Simulation summary

vacancy V_W in free-standing ML 2H-WS2 (4% tensile biaxial strain) by HSE06 => stable defect charge q (EF = midgap) 0.00 e, q_max (stable charge states) 0.00 e, most negative stable charge state -1 e
O on Se's site beside O on Se's site in the same plane in free-standing monolayer 2H-WSe2 by r2SCAN+rVV10 => stable defect charge q (EF = midgap) 0.00 e
Nb on Mo's site in free-standing monolayer MoS2 (2H) under 2% biaxial compression by HSE06 => stable defect charge q (EF = midgap) -1 e, q_max (stable charge states) 0.00 e, most negative stable charge state -1 e
arsenic atom replacing tellurium in a free-standing 2H-MoTe2 monolayer by r2SCAN+rVV10 => stable defect charge q (EF = midgap) -1 e
Ag adsorbed on free-standing single-layer h-BN by dielectric-dependent range-separated hybrid r2SCAN => stable defect charge q (EF = midgap) 0.00 e, q_max (stable charge states) 1 e, most negative stable charge state -1 e
substitutional defect Ni_Se in an unsupported 1T-PtSe2 sheet one monolayer thick by r2SCAN+rVV10 => stable defect charge q (EF = midgap) 0.00 e
O2_Se defect in free-standing single-layer 2H-MoSe2 by dielectric-dependent range-separated hybrid r2SCAN (remark: a charge is only barely stable) => stable defect charge q (EF = midgap) 0.00 e, q_max (stable charge states) 1 e, most negative stable charge state -1 e
tellurium-doped phosphorene, tellurium on the phosphorus site, free-standing monolayer by dielectric-dependent range-separated hybrid r2SCAN => stable defect charge q (EF = midgap) 0.00 e, q_max (stable charge states) 1 e, most negative stable charge state -1 e
substitutional defect O_Se in an unsupported 1T-HfSe2 sheet one monolayer thick by r2SCAN+rVV10 => stable defect charge q (EF = midgap) 0.00 e
Ge substituting for In in free-standing monolayer InSe by r2SCAN+rVV10 => stable defect charge q (EF = midgap) 1 e
substitutional defect Al_Sn in an unsupported 1T-SnS2 sheet one monolayer thick by dielectric-dependent range-separated hybrid r2SCAN => stable defect charge q (EF = midgap) -1 e, q_max (stable charge states) 1 e, most negative stable charge state -1 e
substitutional defect Te_S in an unsupported 1T-PtS2 sheet one monolayer thick by dielectric-dependent range-separated hybrid r2SCAN (remark: a charge is only barely stable) => stable defect charge q (EF = midgap) 0.00 e, q_max (stable charge states) 1 e, most negative stable charge state -1 e